DFT results

formula; case; method; remark; result
InMe3 adsorbed on amorphous Ta2O5 with 4.7 OH per nm²; adsorbed as the whole molecule, 0.79 per square nanometre; r2SCAN+rVV10; "partly dissociated, with a bond stretched by over 18%; distant slab atoms move, so it may depend on the cell's size; one small patch, and a learned potential made the glass; the surface is metastable, as it has a lower form"; "sum of the net atomic Bader charges over the adsorbate 0.20 e; vacuum energy level shift on adsorption -0.11 eV"
HCO on MeCp-covered Rh(111) (MeCp coverage 1.9 nm⁻²); surface cell area 1.57 nm²; rev-vdW-DF2; -; "Bader net charge Q_ads -0.47 e; adsorption-induced work function change 0.05 eV; highest-frequency harmonic mode of the adsorbate 2825 cm^-1"
SiI3 on Co/Si-terminated CoSi(100) with 7.7 preadsorbed O atoms/nm²; surface cell area 1.17 nm²; rev-vdW-DF2; "the surface itself rearranges; the layer rearranges into a lower form than its reference; the layer has a lower arrangement that the search missed"; "Bader net charge Q_ads 0.12 e; adsorption-induced work function change -0.18 eV"
CH3CH(CH3)OH adsorbed on Mo(110) with a precoverage of 10.7 CO nm⁻²; surface cell area 1.12 nm²; rev-vdW-DF2; -; "Bader net charge Q_ads 0.11 e; adsorption-induced work function change -0.05 eV; highest-frequency harmonic mode of the adsorbate 3659 cm^-1"
Al(CH3CH(CH2)CH3)3Cl adsorbed on Al/Cu-terminated η2-CuAl(001) (axes b < c < a); -; rev-vdW-DF2; -; "Bader net charge Q_ads -0.96 e; Δφ on adsorption at 1.48 nm² per adsorbate 0.20 eV; highest-frequency harmonic mode of the adsorbate 3002 cm^-1"
SiHCl3 on a hydroxylated hexagonal La2O3(0001) slab with 10.0 surface OH per nm²; adsorbed as the whole molecule, 0.83 per square nanometre; r2SCAN+rVV10; "one of several forms of this termination; the surface is metastable, as it has a lower form; at best metastable, as a reacted form is lower in r2SCAN+rVV10"; "sum of the net atomic Bader charges over the adsorbate 0.00 e; vacuum energy level shift on adsorption 1.71 eV"
SiH2Cl2 adsorbed on bare InAs(110); coverage 0.64 per nm², intact; r2SCAN+rVV10; at best metastable, as a reacted form is lower in r2SCAN+rVV10; "sum of the net atomic Bader charges over the adsorbate -0.01 e; vacuum energy level shift on adsorption -0.47 eV"
MeOH adsorbed on bare monoclinic ZrO2(001); coverage 0.93 per nm², intact; r2SCAN+rVV10; "the surface is metastable, as it has a lower form; at best metastable, as a reacted form is lower in r2SCAN+rVV10"; "sum of the net atomic Bader charges over the adsorbate 0.02 e; vacuum energy level shift on adsorption -0.69 eV"
cyclo[CCHCH2CHCHCHCHCH] adsorbed on Al/Cu-terminated θ-CuAl2(101); -; rev-vdW-DF2; -; "Bader net charge Q_ads -1.52 e; Δφ on adsorption at 1.41 nm² per adsorbate -0.36 eV; highest-frequency harmonic mode of the adsorbate 3043 cm^-1"
Ru(acac)3 adsorbed on Al-terminated RuAl(100) precovered with 11.2 H per nm²; 1.61 nm² cell, acac: acetylacetonate; rev-vdW-DF2; -; "Bader net charge Q_ads -2.72 e; adsorption-induced work function change -1.14 eV; highest-frequency harmonic mode of the adsorbate 3108 cm^-1"
Ni(dmap)2 adsorbed on Ni/Si-terminated NiSi(111) precovered with 3.9 CH3 per nm²; 1.54 nm² cell, dmap: 1-dimethylamino-2-propoxide; rev-vdW-DF2; a bond is so stretched that an adsorbate may be little more than its pieces; "Bader net charge Q_ads -1.67 e; adsorption-induced work function change -0.87 eV; highest-frequency harmonic mode of the adsorbate 3066 cm^-1"
CH3CH(CH2)N adsorbed on Co/Si-terminated CoSi2(110); -; rev-vdW-DF2; -; "Bader net charge Q_ads -2.00 e; Δφ on adsorption at 1.21 nm² per adsorbate -0.50 eV; highest-frequency harmonic mode of the adsorbate 3021 cm^-1"
SiF4 adsorbed on GaN(0001), with NH2 on three in four of the top Ga atoms and NH3 on the rest; coverage 0.95 per nm², intact; r2SCAN+rVV10; the slab has an unscreened polarization field; "sum of the net atomic Bader charges over the adsorbate -0.04 e; vacuum energy level shift on adsorption 0.16 eV"
N2H4(ads) on Ru(10-15) precovered with cyclopentadienyl (Cp) groups at 1.8 per nm²; surface cell area 1.69 nm²; rev-vdW-DF2; -; "Bader net charge Q_ads 0.14 e; adsorption-induced work function change -0.61 eV; highest-frequency harmonic mode of the adsorbate 3406 cm^-1"
SiHCl3 adsorption on the Ru/Si-terminated CsCl-type RuSi(110) surface bearing 12.3 F per nm²; surface cell area 0.97 nm²; rev-vdW-DF2; "the surface itself rearranges; the layer rearranges into a lower form than its reference; may include a further rebuilding of the surface"; "Bader net charge Q_ads 0.05 e; adsorption-induced work function change -0.16 eV; highest-frequency harmonic mode of the adsorbate 2249 cm^-1"
Ir(C2H4)2(2,4-pentanedionate) adsorbed on Ir(111) with a precoverage of 5.6 NH per nm²; 1.61 nm² cell, acac: acetylacetonate; rev-vdW-DF2; "the layer has a lower arrangement that the search missed; the search may have missed a lower arrangement of the layer"; "Bader net charge Q_ads -0.35 e; adsorption-induced work function change -0.16 eV; highest-frequency harmonic mode of the adsorbate 3145 cm^-1"
WF_ad on the Si termination of tetragonal WSi2(112) already bearing F adatoms at an areal density of 14.5 nm⁻²; surface cell area 1.24 nm²; rev-vdW-DF2; "the surface itself rearranges; the layer rearranges into a lower form than its reference; an adsorbed state may be short-lived; the layer has a lower arrangement that the search missed; may include a further rebuilding of the surface"; "Bader net charge Q_ads 0.10 e; adsorption-induced work function change 0.03 eV; highest-frequency harmonic mode of the adsorbate 680 cm^-1"
atomic Al adsorbed on Al-terminated Ni2Al3(10-11); -; rev-vdW-DF2; -; "Bader net charge Q_ads -0.04 e; Δφ on adsorption at 1.21 nm² per adsorbate 0.17 eV; highest-frequency harmonic mode of the adsorbate 230 cm^-1"
ScCl3 adsorbed on the mixed aluminum/scandium-terminated (111) face of Al3Sc already covered with 3.4 CH3CH(CH2)CH3 species per square nanometer; surface cell area 1.16 nm²; rev-vdW-DF2; the layer rearranges into a higher form than its reference, and a lower one may exist; "Bader net charge Q_ads -0.52 e; adsorption-induced work function change 0.64 eV; highest-frequency harmonic mode of the adsorbate 383 cm^-1"
atomic I adsorbed on Si-terminated tetragonal MoSi2(112) precovered with 3.6 (Cp) per nm²; surface cell area 1.65 nm²; rev-vdW-DF2; the search may have missed a lower arrangement of the layer; "Bader net charge Q_ads -0.41 e; adsorption-induced work function change 0.15 eV; highest-frequency harmonic mode of the adsorbate 114 cm^-1"
atomic O adsorbed on Al-terminated D023-ZrAl3(110); -; rev-vdW-DF2; -; "Bader net charge Q_ads -1.65 e; Δφ on adsorption at 1.47 nm² per adsorbate 0.01 eV; highest-frequency harmonic mode of the adsorbate 603 cm^-1"
MoF6 adsorbed on Si-terminated Mo3Si(110) precovered with 3.0 N(CH3)2 per nm²; 1.35 nm² cell; rev-vdW-DF2; the layer rearranges into a higher form than its reference, and a lower one may exist; "Bader net charge Q_ads -1.66 e; adsorption-induced work function change 1.29 eV; highest-frequency harmonic mode of the adsorbate 622 cm^-1"
MgCp2 adsorbed on bare TiN(100); coverage 0.86 per nm², intact; r2SCAN+rVV10; partly dissociated, with a bond stretched by over 18%; "sum of the net atomic Bader charges over the adsorbate 0.08 e; work function change upon adsorption 0.24 eV"
Ta((CH3)3CN)(N(CH3)2) adsorbed on Al-terminated Al3Ta(110) precovered with 17.2 Al per nm²; 1.4 nm² cell; rev-vdW-DF2; the surface itself rearranges; "Bader net charge Q_ads -1.65 e; adsorption-induced work function change -0.79 eV; highest-frequency harmonic mode of the adsorbate 3020 cm^-1"